First-principles data

* bare Mo(110) versus amorphous Si<sub>3</sub>N<sub>4</sub> with 4.3 NH<sub>2</sub> and 4.3 NH per nm², initial uptake of MoCl5 after the inhibitor 2,2,6,6-tetramethyl-3,5-heptanedione (enol) (100 Pa; a full layer wherever it stays), gas-phase precursor at a pressure of 10 Pa: transition-state theory on rev-vdW-DF2//r2SCAN+rVV10 (no better than guessing on published processes) (remark: this method missed its lab check on sticking probabilities; first steps on ideal surfaces, not a film's selectivity; one patch of a glass that a learned potential made; the limits are for a further step that takes 1 s or no time; the slab has a lower form; this approach missed its lab check on selectivity; uptake on Mo(110) may be too high; uptake on Si3N4 may be too high) lower limit of log10 of the uptake-rate ratio Mo(110)/Si<sub>3</sub>N<sub>4</sub> at 550 °C 0.4, upper limit of the log10 uptake-rate ratio Mo(110)/Si<sub>3</sub>N<sub>4</sub> at 550 °C 1.4